When NbAuAl (space group P63/mmc) is calculated with PBEsol, the enthalpy of formation is -0.32 eV atom⁻¹.
We ran rSCAN on ScInPbBr6 (space group P312) (remark: doubtful: it includes the strain energy of another functional's geometry) and found that its enthalpy of formation is -1.51 eV atom⁻¹.
When ScRhPd2 (space group P4/mmm) is calculated with PBEsol, the enthalpy of formation is -0.71 eV atom⁻¹.
We ran PBEsol on Na2BaSrAs2 (space group P-4m2) and found that its enthalpy of formation is -0.83 eV atom⁻¹.
When KNO2 (space group Cm) is calculated with HSE06, the enthalpy of formation is -0.93 eV atom⁻¹. In the lab, it shows a formation enthalpy of -370.2 kJ/mol (monoclinic, 298 K).
We ran r2SCAN on GaP (space group P63/mmc) and found that its enthalpy of formation is 0.01 eV atom⁻¹. Measurements on GaP (cubic, F-43m) find a formation enthalpy of -102.5 kJ/mol (298 K).
We ran r2SCAN on W4CuGa (space group I422) and found that its enthalpy of formation is 0.28 eV atom⁻¹.
We ran PBEsol on ZnSiP2 (space group Pna21) and found that its enthalpy of formation is -0.31 eV atom⁻¹. Measurements on ZnSiP2 (I-42d) find a formation enthalpy of -123.9 kJ/mol.
We ran r2SCAN on Zr2VAlN2 (space group Imm2) and found that its enthalpy of formation is -0.87 eV atom⁻¹.
When LaNiP (space group I41md) is calculated with HSE06, the enthalpy of formation is -1.31 eV atom⁻¹.
We ran HSE06 on Ti3Ge4Si2 (space group C222) (remark: doubtful: it includes the strain energy of another functional's geometry) and found that its enthalpy of formation is -0.45 eV atom⁻¹.
When NaLi2WO3F3 (space group R3) is calculated with r2SCAN, the enthalpy of formation is -2.77 eV atom⁻¹.
We ran rSCAN on TiMo3 (space group P4/mmm) (remark: doubtful: it includes the strain energy of another functional's geometry) and found that its enthalpy of formation is -0.12 eV atom⁻¹.
We ran SG4 on CaZnSe2 (space group R-3m) and found that its enthalpy of formation is -1.13 eV atom⁻¹.
We ran MACE-MPA-0 (machine-learned potential) on KB2NbO6 (space group R-3) and found that its enthalpy of formation is -2.62 eV atom⁻¹.
We ran optB88-vdW on AgMg2Ga (space group R3m) (remark: doubtful: it includes the strain energy of another functional's geometry) and found that its enthalpy of formation is -0.13 eV atom⁻¹.